DFT results

* RbNi2F6 (Fd-3m): r²SCAN bulk modulus 68 GPa
* Ho5Co2Bi (I4/mcm): r2SCAN+rVV10 formation energy -0.4 eV/atom
* CrZr23N12 (Pmm2): r²SCAN density 6.71 g/cm³, energy above competing phases 52 meV/atom, cohesive energy 6.65 eV/atom, states at Fermi level 0.43 per eV per atom
* Pb15CdO16 (Cm): HSE06+D3 magnetic moment 0.0 μB/atom
* Fe7Ir (Im-3m): r²SCAN largest atomic moment 2.92 μB, magnetisation 2.38 T, size of the spin polarisation at Fermi level 66 %, lead of parallel spins over the best other order 159 meV per magnetic atom
* Dy5GeSe4 (I4/m): r2SCAN+rVV10 bulk modulus 86 GPa
* Hf7NbN8 (Fm-3m): r²SCAN density 13.13 g/cm³, energy above competing phases 50 meV/atom, cohesive energy 7.38 eV/atom, states at Fermi level 0.31 per eV per atom
* LiAlO2 (P41212): r2SCAN+rVV10 bulk modulus 103 GPa
* Ti3GeN2 (P63/mmc): r²SCAN elongation of the equilibrium shape 1.47, flatness of the equilibrium shape 1, share of the equilibrium shape on its main form of face 37 %, mean surface energy of the equilibrium shape 1.827 J/m², formation energy of a 5 nm particle -1.335 eV per atom, sphericity of the equilibrium shape 0.93
* (10-10) MgTa2O6 surface (P321): r²SCAN ionization potential 7.9 eV
* Pb4Bi2Se7 (C2/m): r2SCAN+rVV10 formation energy -0.5 eV/atom
* (111) Sr2Ir3O8 surface (C2/m): r²SCAN surface energy 1.0 J/m2
* La2MgNbO6 (P21/c), O_{i} defect: r²SCAN binding energy of one added O atom 3.00 eV, volume that one added O atom takes up 5.8 Å³, change of the cell's net moment with one O atom added -2 μB
* Nb2MoO8 (P1): G0W0 with spin-orbit coupling calculated band gap 3.6 eV
* BaGdAgTe3 (Cmcm): r²SCAN shear modulus 17 GPa, Young's modulus 45 GPa
* (311) diamond cubic Sn surface: r2SCAN+rVV10 work function 4.2 eV [measured: Sn (phase not stated): work function = 4.42 eV (polycrystal, less well substantiated, contact potential difference)]
* Sr4Zr3TiO12 (P-1), (-112) surface: r²SCAN surface energy 1.3 J/m2
* (211) chalcopyrite GaAlAs2 surface (I-42d): r²SCAN surface energy 0.9 J/m2
* Y4HfN5 (R-3m), neutral V_{N} defect: r²SCAN change of the net moment by a vacancy 0.00 μB
* Mg14CdZnO16 (P4/mmm): r²SCAN formation energy -2.7 eV/atom
* scheelite-type NaDyW2O8 (I-4): r²SCAN density 7.50 g/cm³, energy above competing phases -25 meV/atom
* Ga2GeI8 (C2/m): r²SCAN electronic permittivity by r2SCAN 4.61
* SrNb8O14 (Pbam), H_{i} defect: the study of a defect (r2SCAN, against HSE06's band edges) defect's formation energy in mid-gap, under the growth that favours it -0.23 eV
* Fe6Ga2B (P4/mmm): r²SCAN magnetic moment 1.6 μB/atom